DFT results

Calculations on a Ta₂MoN₃(112̄0) slab (No. 187) (8.7 Å film) with HISS (remark: doubtful: it includes the strain energy of another functional's geometry) yield a surface energy γ of 2.86 J/m2.
With PET-OMAD-S (machine-learned potential), we obtain for a neutral Ir vacancy in La2Ir3Ga (R-3m) (24-atom cell, from the pure elements) a defect formation enthalpy ΔH_f of 1.54 eV.
Calculations on a LiInS₂(100) slab (No. 33) (13.8 Å film) with r2SCAN yield a theoretical minimum direct band gap of 2.138 eV. In the lab, bulk LiInS2 (Pna21) shows a band gap of 3.6 eV.
Calculations on a TiV₃C₂P₂(112̄0) slab (No. 156) (4.6 Å film) with PBEsol yield a DOS within ~0.2 eV of E_F of 0.667 states/eV per atom.
With HSE06, we obtain for Pt substituting for Mg (6-fold site) in Mg2TiO4 (P4122) (1 in 8) a substitution energy E_sub of 6.73 eV.
Calculations on a Zr₂Ni₂Ag(101) slab (No. 127) (8.9 Å film) with PBEsol yield a surface energy γ of 2.08 J/m2.
Calculations on a PtPd₅(100) slab (No. 12) (9.0 Å film) with r2SCAN yield a DOS within ~0.2 eV of E_F of 2.009 states/eV per atom.
With r2SCAN, we obtain for BaAg₂VS₄ (No. 23) a DOS within ~0.4 eV of E_F of 0.264 states/eV per atom, a spin polarisation near the Fermi level of 91.37 % and a maximum atom-resolved spin moment of 1.109 μ_B.